Calculated properties

Q: What does DFT (PBEsol) give for a Cd2Sb2Sr(11-20) slab in P-3m1, trigonal (t_film = 7.2 Å)?
A: The ionisation energy is 3.91 eV.

Task: estimate the DFT (PBE) result for a GaInO3(0001) slab in R-3, rhombohedral (t_film = 14.3 Å).
Answer: ionisation energy 6.11 eV